DFT results

clean Cu(111) surface, reaction CCTBA → Co2(CO)5(C6H10)* + CO* (CCTBA = dicobalt hexacarbonyl tert-butylacetylene) at a full inhibitor layer of aniline (bound by aniline → C6H6N* + ½ H2; 5.4 per nm²), lateral cell area 1.48 nm², under 10 Pa of gas; transition-state theory on r2SCAN+rVV10 (remark: not checked against measurements; a product has no bond to the surface, and might desorb; a structure isn't fully relaxed; a surface atom is drawn up, over an unknown barrier; from a constrained structure, not a true saddle; its electronic state is in doubt; with estimated vibrations); log10 of the rate constant of the reverse reaction in s⁻¹ at 250 °C: 12.3
clean W(110) surface, reaction Zr(NMe2)4 → C8H23N4Zr* + H* (by C-H scission; Zr(NMe2)4 = tetrakis(dimethylamido)zirconium) at a full inhibitor layer of aniline (bound by aniline → C6H6N* + ½ H2; 2.7 per nm²), less one molecule per cell,, lateral cell area 1.48 nm², under 10 Pa of gas; transition-state theory on optB88-vdW//r2SCAN+rVV10 (remark: not checked against measurements; with estimated vibrations); log10 of the rate constant of the reverse reaction in s⁻¹ at 250 °C: 2.5; log10 of the reactive uptake coefficient at 250 °C: -6.2